Simulation summary

Q: What does PBEsol ΔSCF on r2SCAN geometries give for P on Si's site next to P on Si's site in beta-Si3N4 [P63/m] (charge -2, atom: N with 1 P at 1.53 Å and 1 Si at 1.66 Å, 1.5 Å from the defect) (remark: such values missed their lab check)?
A: The core-level N 1s binding-energy shift (relative to the same site in the perfect crystal) is -2.02 eV and the core-level N 1s binding-energy shift (relative to the mean over N's sites in the perfect crystal) is -2.30 eV.

Q: What does r2SCAN-D4//ωB97X-D3(BJ) give for the dissociative (e,2e) reaction of gas-phase MoOCl leading to neutral MoO and the Cl⁺ ion (remark: not checked against measurements)?
A: The thermochemical threshold energy at 0 K is 17.75 eV.

Task: estimate the DFT (r2SCAN) result for Cr interstitial at the interstitial-type Frank partial dislocation in Si [Fd$\bar{3}$m] (Burgers vector 1/3⟨111⟩, line along ⟨110⟩, fault plane (111), core structure: 5/7 ring, with every atom fourfold, one defect per 15.4 Å of line).
Answer: distance from Cr to its nearest atom (at the core, charge +1) 2.55 Å, Löwdin charge of Cr (at the core, charge +1) 0.78 e, Hirshfeld moment of Cr (at the core, charge +1) 3.82 μB, distance of its best site from the core's centre (charge +1) 2.3 Å and excess Voronoi volume of its best site in the clean core (charge +1) 0.8 %

Task: estimate the RPBE//rev-vdW-DF2 result for the reaction Ru(EtCp)(dmpd)* → Ru(dmpd)* + (EtCp)* on Ru(0001) precovered with 3.8 NH per nm² (1.59 nm² cell, dmpd: 2,4-dimethylpentadienyl) (remark: any barrier to entering the layer is left out; the saddle is mainly another motion than the bond's breaking).
Answer: energy of the transition state relative to the gas-phase reactant 2.48 eV

Task: estimate the optB88-vdW//rev-vdW-DF2 result for the reaction Al(C2H5)(acac)* → Al(acac)* + C2H5* on Al/Ir-terminated IrAl(110) (acac: acetylacetonate) (remark: this method puts whole depositions too far uphill).
Answer: reaction energy (each species adsorbed separately) 0.17 eV

Q: What does RPBE//rev-vdW-DF2 give for adsorbed AlF(N(CH$_3$)$_2$)3 on the aluminum-terminated (110) surface of Al$_3$Ta (remark: the same calculation in rev-vdW-DF2 missed its lab check)?
A: The formation energy (against Al(s), CH4(g), NH3(g), HF(g) and H2(g)) is 4.14 eV.

Task: estimate the DFT (r2SCAN) result for an O atom (bonded to 2 Ga and 1 Zn at 1.86 to 1.90 Å) in a-In–Ga–Zn–O with cation ratio In:Ga:Zn = 1:3:2 (pristine, quenched model 3) (remark: such values missed their lab check; a learned potential made the glass).
Answer: quadrupole coupling C_Q of ¹⁷O 6.15 MHz and field-gradient asymmetry η 0.48

Task: estimate the DFT (LDA) result for tetragonal P42/nmc Hf$_{0.5}$Zr$_{0.5}$O$_2$ with Lu substituting 6.25% of the cation sites and charge-compensating vacancies on 1.56% of the O sites (ε$_{xx}$ = ε$_{yy}$ = 0% referred to the polar phase's (111) plane, this phase's own lowest-energy orientation, one SQS realization, Hf$_{15}$Zr$_{15}$Lu$_2$O$_{63}$) (remark: not checked against measurements).
Answer: shortest edge of the pseudocubic cell 5.025 Å, middle edge of the pseudocubic cell 5.037 Å and longest edge of the pseudocubic cell 5.108 Å

Q: What does ωB97M-V//ωB97X-D3(BJ) give for the gas-phase dissociative electron attachment e⁻ + IrCp(C2Me2)(CO) → IrCp(C2Me2)⁻ + CO (C2Me2: 2-butyne) (remark: not checked against measurements; far from the other functionals)?
A: The thermochemical threshold energy at 0 K is 0.98 eV.

Task: estimate the r2SCAN+rVV10 result for α-quartz SiO2(0001) with 9.7 F per nm² (remark: a thin slab's edges, which may be those of its other face).
Answer: conduction band minimum relative to the vacuum level -2.78 eV

Task: estimate the r2SCAN ΔSCF on HSE06 geometries result for the mean line of the regular Si atoms inside the amorphous SiO2 on the channel's upper face in a stack of ZrO$_2$/SiO$_2$ on a (001)-oriented silicon substrate (remark: one small model of the interface; the frozen core made Si's shifts 12% too large in test molecules; includes this model's interface dipole).
Answer: core-level Si 2p binding-energy shift (relative to the mean line inside the Si) 3.80 eV

Task: estimate the DFT (r2SCAN) result for aluminum-site ruthenium in alpha-AlF$_3$ [R$\bar{3}$c] (remark: the spin is unsure).
Answer: unpaired electrons (charge +2) 3, unpaired electrons (charge +1) 2, unpaired electrons (charge 0) 1, unpaired electrons (charge -1) 0.0, local moment on the Ru atom (charge +2, in its PAW sphere) 2.18 μB and local moment on the Ru atom (charge +1, in its PAW sphere) 1.62 μB